Task: estimate the DFT (LDA) result for the (100) surface of LaCoPO (space group P4/nmm) (9.7 Å film).
Answer: D(E) averaged from about 0.2 eV below to about 0.2 eV above EF 0.301 states/eV per atom and largest on-site spin moment 0.000 μB

Task: estimate the DFT-PBEsol result for a (110)-oriented surface of tetragonal TaW₅Mo₄ (space group P4/mmm) (d_slab = 6.7 Å).
Answer: D(E) averaged from about 0.2 eV below to about 0.2 eV above EF 0.990 states/eV per atom

Task: estimate the r2SCAN+rVV10 result for monoclinic ScHf₃Te₈ (space group C2/m).
Answer: D(E) averaged from about 0.4 eV below to about 0.4 eV above EF 0.250 states/eV per atom

Task: estimate the SCAN+rVV10 result for orthorhombic CdHg₂STe₂ (space group Imm2) (remark: doubtful: it includes the strain energy of another functional's geometry).
Answer: ΔEf -0.27 eV atom⁻¹

Q: What does DFT-PBEsol give for CsPdO6I (space group P312)?
A: The elastic constant C33 is 56.94 GPa, the elastic constant C44 is 11.79 GPa, the Voigt-Reuss-Hill Poisson ratio ν_VRH is 0.310, the polycrystalline longitudinal sound velocity is 4.135 km s⁻¹, the S-wave velocity of the polycrystalline material is 2.169 km s⁻¹ and the elastic Debye temperature θD is 278.8 K.

Task: estimate the BEEF-vdW result for orthorhombic ZrNiBi (space group Cmcm).
Answer: D(E) averaged from about 0.2 eV below to about 0.2 eV above EF 0.615 states/eV per atom

Q: What does vdW-DF2 give for a neutral Sn-on-In antisite in InSn2Se4 (space group I-42d) (28-atom cell)?
A: The D(E) averaged from about 0.4 eV below to about 0.4 eV above EF is 0.356 states/eV per atom.

Q: What does r2SCAN+D3(BJ)-ATM give for substitutional magnesium on the aluminum site (site 3 of 3) in orthorhombic ordered In₀.₂₅Al₀.₇₅P₀.₂₅As₀.₇₅ (space group Pmm2) (1/12 substitution)?
A: The ΔE_sub is 0.91 eV.

Q: What does PET-OMat-S (machine-learned potential) give for Mg substituting for Ti in TiV3 (space group Fm-3m) (1 in 8)?
A: The ΔE_sub is 1.08 eV.

Task: estimate the DFT-HSE06 result for a neutral In vacancy in Li2InAlSe4 (space group I-42m) (40-atom cell, from the pure elements) (remark: doubtful: it includes the strain energy of another functional's geometry).
Answer: formation enthalpy 4.80 eV

Q: What does r2SCAN+D3(BJ) give for a 2D sheet of tetragonal ZrSiTe (space group P4/nmm) (2-layer)?
A: The energy of cleavage is 0.51 J m⁻².

Task: estimate the DFT (LDA) result for Hg2Zn3CdS2Se4 (space group P1) (remark: doubtful: the gap is so narrow that the bands may be inverted).
Answer: electron effective mass m* 0.04 m0

Q: What does DFT-r2SCAN give for AlNbO4 (space group C2/c)?
A: The atomic volume is 9.5 Å³ per atom.

Task: estimate the DFT-PBEsol result for substitutional phosphorus on the oxygen site (site 3 of 3) in monoclinic MgY₂HfO₆ (space group P2₁/c) (1/24 substitution).
Answer: calculated largest spacing between adjacent energy levels near the Fermi level 2.515 eV and calculated energy gap between occupied and unoccupied states 0.480 eV

Q: What does DFT-PBEsol give for substitutional oxygen on the carbon site in β-Mn-type Mo₃Al₂C (1/4 substitution)?
A: The ΔE_sub is -1.46 eV.

Q: What does BEEF-vdW give for tetragonal GeTe₂ (space group I4̄2d)?
A: The calculated band-gap energy is 0.00 eV.
Measurements on GeTe2 (phase not stated) find an optical gap of 0.84 eV (film, annealed at 80 °C, partly crystallised, Tauc plot).